Formula; Space group; Theory; Result; measured
calcite-type CdCO₃; -; PBE0; "calculated direct gap Eg^dir 6.35 eV; density 4.94 g/cc; energy above the convex hull of competing phases -208 meV per atom"; density 5.0265 g/cm³ (calcite type (otavite), 299 K, X-ray diffraction)
KAl(CO₃)₂; C2/c, No. 15; HSE06; calculated direct gap Eg^dir 7.12 eV; -
(SeOCl₂)(BrCl)₂; P1, No. 1; HSE06; calculated direct gap Eg^dir 3.36 eV; -
Li₃AuO; Pm-3m, No. 221; HSE06; calculated direct gap Eg^dir 1.09 eV; -